With transition-state theory on rev-vdW-DF2//r²SCAN+rVV10, we obtain for the reaction [C6H6N]* + Si2Cl6 → Cl* + [C6H6N]Si(SiCl3)Cl2 at a full inhibitor layer of aniline (bound by aniline → C6H6N* + ½ H2; 4.5 per nm²) on clean (100)-oriented TiN surface (1.78 nm² supercell, gas pressure 10 Pa) (remark: not checked against measurements; a higher saddle may lie on the way; with estimated vibrations) a log10 of the reaction probability at 400 °C of -23.7.